Calculated properties

At the r2SCAN+rVV10 level, a neutral C atom on Si's site in H-covered Si(001)-2×1 (2.36 nm² cell) shows an avg. C-host bond length (top atomic layer) of 1.97 angstrom, a bond length averaged over all bonds from a second-atomic-layer C atom to the host lattice of 1.97 angstrom, a mean length of the C atom's bonds to the host (in the third atomic layer (between the dimer rows)) of 2.02 Å, a mean length of the C atom's bonds to the host (in the third atomic layer (under a dimer row)) of 1.98 Å, a mean length of the C atom's bonds to the host (in the fourth atomic layer (between the dimer rows)) of 2.02 Å and a mean length of the C atom's bonds to the host (in the fourth atomic layer (under a dimer row)) of 1.98 Å.